Simulation summary

Task: estimate the r2SCAN with half a core hole result for an O atom (of a hydroxyl; neighbours Zn at 2.01 Å (which has 4 O), Zn at 2.12 Å (4 O), In at 2.14 Å (5 O); H at 1.011 Å; 1.01 Å from the defect) at interstitial H (charge +1; as a hydroxyl; nearest metals Zn at 2.3 Å, Zn at 2.4 Å, Zn at 2.4 Å, In at 2.5 Å and Zn at 2.6 Å) in amorphous mixed oxide of indium, gallium and zinc in the atomic proportions 1:1:4 (broadening width 1 eV, energies corrected to reproduce the experimental peak in ZnO) (remark: such values missed their lab check; a learned potential made the glass; includes a lasting rearrangement of the glass).
Answer: O K-edge onset energy (σ = 0.25 Mb) 532.97 eV, center of mass of the O K-edge XAS spectrum between 528 and 548 eV 540.29 eV, X-ray absorption peak energy E_p (O K edge, 1st of 2 peaks) 539.8 eV and energy position of oxygen K-edge XANES peak 2 of 2 545.5 eV

Q: What does r2SCAN with a full core hole give for an O atom (neighbours Ga at 1.84 Å (which has 4 O), Ga at 1.90 Å (5 O), In at 2.34 Å (6 O)) in amorphous mixed oxide of indium, gallium and zinc in the atomic proportions 2:2:1 (melt-quench model no. 1, without defects, 1 eV smearing, energy calibration from the experimental ZnO peak position) (remark: such values missed their lab check; a learned potential made the glass)?
A: The O K-edge onset energy (σ = 0.25 Mb) is 532.39 eV, the center of mass of the O K-edge XAS spectrum between 528 and 548 eV is 538.25 eV, the X-ray absorption peak energy E_p (O K edge, 1st of 2 peaks) is 534.2 eV and the energy position of oxygen K-edge XANES peak 2 of 2 is 536.7 eV.

Task: estimate the LAK with a full core hole on r2SCAN geometries result for an O atom (neighbours Ga at 1.85 Å (which has 4 O), Zn at 2.05 Å (5 O), In at 2.17 Å (5 O), In at 2.42 Å (5 O)) in am-InGaZnO4 (melt-quench model no. 6, without defects, 1 eV smearing, energy calibration from the experimental ZnO peak position) (remark: such values missed their lab check; a learned potential made the glass).
Answer: O K-edge onset energy (σ = 0.25 Mb) 531.91 eV, center of mass of the O K-edge XAS spectrum between 528 and 548 eV 538.38 eV, X-ray absorption peak energy E_p (O K edge, 1st of 4 peaks) 533.4 eV, energy position of oxygen K-edge XANES peak 2 of 4 535.5 eV, oxygen K-edge NEXAFS peak position (3rd peak out of 4) 540.0 eV and O K-edge XANES peak energy (peak 4 of 4) 541.9 eV

Q: What does r2SCAN with a full core hole give for an O atom (neighbours In at 2.05 Å (which has 5 O), In at 2.11 Å (6 O), Zn at 2.16 Å (5 O), In at 2.19 Å (6 O)) in amorphous mixed oxide of indium, gallium and zinc in the atomic proportions 4:1:1 (melt-quench model no. 3, without defects, 1 eV smearing, energy calibration from the experimental ZnO peak position) (remark: such values missed their lab check; a learned potential made the glass)?
A: The O K-edge onset energy (σ = 0.25 Mb) is 531.62 eV, the center of mass of the O K-edge XAS spectrum between 528 and 548 eV is 538.60 eV, the X-ray absorption peak energy E_p (O K edge, 1st of 3 peaks) is 533.0 eV, the energy position of oxygen K-edge XANES peak 2 of 3 is 540.2 eV and the oxygen K-edge NEXAFS peak position (3rd peak out of 3) is 545.6 eV.

Task: estimate the LAK with a full core hole on r2SCAN geometries result for an O atom (neighbours Ga at 2.01 Å (which has 6 O), In at 2.17 Å (6 O), Zn at 2.22 Å (5 O), In at 2.26 Å (5 O)) in amorphous mixed oxide of indium, gallium and zinc in the atomic proportions 2:1:2 (melt-quench model no. 4, without defects, 1 eV smearing, energy calibration from the experimental ZnO peak position) (remark: such values missed their lab check; a learned potential made the glass).
Answer: O K-edge onset energy (σ = 0.25 Mb) 531.42 eV, center of mass of the O K-edge XAS spectrum between 528 and 548 eV 538.25 eV, X-ray absorption peak energy E_p (O K edge, 1st of 2 peaks) 534.4 eV and energy position of oxygen K-edge XANES peak 2 of 2 539.4 eV

Q: What does LAK with a full core hole on r2SCAN geometries give for an O atom (neighbours Ga at 1.88 Å (which has 4 O), Ga at 1.89 Å (4 O), Ga at 1.95 Å (5 O); 1.97 Å from the defect) at an O vacancy (charge +2; the missing O was bonded to 2 Ga; nearest metals Ga at 2.4 Å, Ga at 2.7 Å, Ga at 3.0 Å, Ga at 3.3 Å and Ga at 3.5 Å) in am-Ga2O3 (broadening width 1 eV, energies corrected to reproduce the experimental peak in ZnO) (remark: such values missed their lab check; a learned potential made the glass)?
A: The O K-edge onset energy (σ = 0.25 Mb) is 532.82 eV, the center of mass of the O K-edge XAS spectrum between 528 and 548 eV is 538.99 eV, the X-ray absorption peak energy E_p (O K edge, 1st of 3 peaks) is 534.0 eV, the energy position of oxygen K-edge XANES peak 2 of 3 is 539.6 eV and the oxygen K-edge NEXAFS peak position (3rd peak out of 3) is 543.6 eV.

Task: estimate the r2SCAN with half a core hole result for an O atom (neighbours Zn at 1.92 Å (which has 4 O), Zn at 2.08 Å (4 O), In at 2.14 Å (5 O), In at 2.15 Å (5 O); 3.33 Å from the defect) at an O vacancy (charge +2; the missing O was bonded to 3 In and 1 Zn; nearest metals Zn at 2.1 Å, In at 2.2 Å, In at 2.8 Å, In at 2.9 Å and Ga at 3.1 Å) in amorphous In-Ga-Zn oxide (In:Ga:Zn = 2:1:1) (1 eV broadening, energy scale calibrated to ZnO's measured peak) (remark: such values missed their lab check; a learned potential made the glass; includes a lasting rearrangement of the glass).
Answer: O K-edge onset energy (σ = 0.25 Mb) 531.38 eV, center of mass of the O K-edge XAS spectrum between 528 and 548 eV 538.82 eV, X-ray absorption peak energy E_p (O K edge, 1st of 4 peaks) 533.8 eV, energy position of oxygen K-edge XANES peak 2 of 4 539.0 eV, oxygen K-edge NEXAFS peak position (3rd peak out of 4) 541.3 eV and O K-edge XANES peak energy (peak 4 of 4) 544.3 eV

Task: estimate the LAK with a full core hole on r2SCAN geometries result for an O atom (neighbours Ga at 1.88 Å (which has 4 O), Zn at 1.90 Å (4 O), Zn at 1.95 Å (4 O), Zn at 2.10 Å (4 O)) in amorphous mixed oxide of indium, gallium and zinc in the atomic proportions 3:1:2 (melt-quench model no. 4, without defects, 1 eV smearing, energy calibration from the experimental ZnO peak position) (remark: such values missed their lab check; a learned potential made the glass).
Answer: O K-edge onset energy (σ = 0.25 Mb) 532.58 eV, center of mass of the O K-edge XAS spectrum between 528 and 548 eV 538.69 eV, X-ray absorption peak energy E_p (O K edge, 1st of 2 peaks) 537.3 eV and energy position of oxygen K-edge XANES peak 2 of 2 544.7 eV

Q: What does LAK with a full core hole on r2SCAN geometries give for an O atom (neighbours Zn at 1.97 Å (which has 5 O), Zn at 1.98 Å (4 O), Zn at 2.02 Å (5 O), In at 2.21 Å (6 O)) in amorphous In-Zn oxide (In:Zn = 1:3) (defect-free, quenched sample 1, 1 eV broadening, energy scale calibrated to ZnO's measured peak) (remark: such values missed their lab check; a learned potential made the glass)?
A: The O K-edge onset energy (σ = 0.25 Mb) is 531.78 eV, the center of mass of the O K-edge XAS spectrum between 528 and 548 eV is 538.47 eV, the X-ray absorption peak energy E_p (O K edge, 1st of 5 peaks) is 533.6 eV, the energy position of oxygen K-edge XANES peak 2 of 5 is 535.9 eV, the oxygen K-edge NEXAFS peak position (3rd peak out of 5) is 537.2 eV and the O K-edge XANES peak energy (peak 4 of 5) is 540.3 eV.

Q: What does LAK with a full core hole on r2SCAN geometries give for an O atom (neighbours Ga at 1.83 Å (which has 4 O), Ga at 1.90 Å (4 O), Zn at 2.08 Å (4 O); 2.48 Å from the defect) at an O vacancy (charge +2; the missing O was bonded to 1 In, 2 Ga and 1 Zn; nearest metals Ga at 2.4 Å, Zn at 2.5 Å, In at 2.5 Å, Ga at 2.8 Å and Ga at 3.6 Å) in amorphous mixed oxide of indium, gallium and zinc in the atomic proportions 1:2:1 (broadening width 1 eV, energies corrected to reproduce the experimental peak in ZnO) (remark: such values missed their lab check; a learned potential made the glass)?
A: The O K-edge onset energy (σ = 0.25 Mb) is 532.41 eV, the center of mass of the O K-edge XAS spectrum between 528 and 548 eV is 538.25 eV, the X-ray absorption peak energy E_p (O K edge, 1st of 2 peaks) is 535.7 eV and the energy position of oxygen K-edge XANES peak 2 of 2 is 545.1 eV.

Task: estimate the r2SCAN with half a core hole result for an O atom (neighbours Zn at 1.89 Å (which has 3 O), Zn at 1.97 Å (4 O), Zn at 2.04 Å (4 O), Zn at 2.12 Å (4 O); 3.14 Å from the defect) at an O vacancy (charge +2; the missing O was bonded to 1 In and 3 Zn; nearest metals Zn at 2.2 Å, Zn at 2.6 Å, In at 2.7 Å, Zn at 2.7 Å and Zn at 3.3 Å) in amorphous mixed oxide of indium, gallium and zinc in the atomic proportions 3:1:1 (broadening width 1 eV, energies corrected to reproduce the experimental peak in ZnO) (remark: such values missed their lab check; a learned potential made the glass).
Answer: O K-edge onset energy (σ = 0.25 Mb) 532.00 eV, center of mass of the O K-edge XAS spectrum between 528 and 548 eV 538.64 eV and O K-edge absorption peak energy (single peak) 535.4 eV

Q: What does r2SCAN with a full core hole give for an O atom (of a hydroxyl; neighbours Zn at 2.02 Å (which has 4 O), In at 2.21 Å (6 O), Zn at 2.26 Å (5 O); H at 0.970 Å; 0.97 Å from the defect) at interstitial H (charge +1; as a hydroxyl; nearest metals Zn at 2.5 Å, Zn at 2.7 Å, Zn at 2.8 Å, In at 2.9 Å and Ga at 3.6 Å) in amorphous mixed oxide of indium, gallium and zinc in the atomic proportions 4:2:3 (broadening width 1 eV, energies corrected to reproduce the experimental peak in ZnO) (remark: such values missed their lab check; a learned potential made the glass)?
A: The O K-edge onset energy (σ = 0.25 Mb) is 533.28 eV, the center of mass of the O K-edge XAS spectrum between 528 and 548 eV is 539.35 eV, the X-ray absorption peak energy E_p (O K edge, 1st of 2 peaks) is 536.2 eV and the energy position of oxygen K-edge XANES peak 2 of 2 is 540.6 eV.

Task: estimate the r2SCAN with half a core hole result for an O atom (neighbours Ga at 1.84 Å (which has 4 O), Ga at 1.85 Å (4 O), In at 2.10 Å (6 O)) in amorphous In-Ga-O with In:Ga = 1:1 (melt-quench model no. 4, without defects, 1 eV smearing, energy calibration from the experimental ZnO peak position) (remark: such values missed their lab check; a learned potential made the glass).
Answer: O K-edge onset energy (σ = 0.25 Mb) 532.52 eV, center of mass of the O K-edge XAS spectrum between 528 and 548 eV 539.41 eV, X-ray absorption peak energy E_p (O K edge, 1st of 4 peaks) 537.0 eV, energy position of oxygen K-edge XANES peak 2 of 4 538.8 eV, oxygen K-edge NEXAFS peak position (3rd peak out of 4) 544.0 eV and O K-edge XANES peak energy (peak 4 of 4) 546.6 eV

Q: What does r2SCAN with half a core hole give for an O atom (neighbours Zn at 2.01 Å (which has 4 O), In at 2.14 Å (5 O), In at 2.23 Å (5 O), In at 2.32 Å (6 O)) in amorphous In-Ga-Zn oxide (In:Ga:Zn = 5:1:6) (defect-free, quenched sample 4, 1 eV broadening, energy scale calibrated to ZnO's measured peak) (remark: such values missed their lab check; a learned potential made the glass)?
A: The O K-edge onset energy (σ = 0.25 Mb) is 531.19 eV, the center of mass of the O K-edge XAS spectrum between 528 and 548 eV is 538.24 eV, the X-ray absorption peak energy E_p (O K edge, 1st of 2 peaks) is 533.7 eV and the energy position of oxygen K-edge XANES peak 2 of 2 is 537.9 eV.

Q: What does r2SCAN with a full core hole give for an O atom (neighbours Zn at 1.99 Å (which has 4 O), In at 2.07 Å (5 O), In at 2.13 Å (6 O), Ga at 2.25 Å (5 O)) in amorphous mixed oxide of indium, gallium and zinc in the atomic proportions 1:1:2 (melt-quench model no. 3, without defects, 1 eV smearing, energy calibration from the experimental ZnO peak position) (remark: such values missed their lab check; a learned potential made the glass)?
A: The O K-edge onset energy (σ = 0.25 Mb) is 531.79 eV, the center of mass of the O K-edge XAS spectrum between 528 and 548 eV is 538.51 eV, the X-ray absorption peak energy E_p (O K edge, 1st of 2 peaks) is 533.5 eV and the energy position of oxygen K-edge XANES peak 2 of 2 is 539.9 eV.

Task: estimate the r2SCAN with half a core hole result for an O atom (neighbours Zn at 2.00 Å (which has 4 O), Zn at 2.04 Å (4 O), In at 2.11 Å (5 O), In at 2.29 Å (5 O)) in amorphous In-Zn-O with In:Zn = 1:1 (melt-quench model no. 4, without defects, 1 eV smearing, energy calibration from the experimental ZnO peak position) (remark: such values missed their lab check; a learned potential made the glass).
Answer: O K-edge onset energy (σ = 0.25 Mb) 531.42 eV, center of mass of the O K-edge XAS spectrum between 528 and 548 eV 538.50 eV, X-ray absorption peak energy E_p (O K edge, 1st of 4 peaks) 533.6 eV, energy position of oxygen K-edge XANES peak 2 of 4 535.1 eV, oxygen K-edge NEXAFS peak position (3rd peak out of 4) 539.9 eV and O K-edge XANES peak energy (peak 4 of 4) 546.0 eV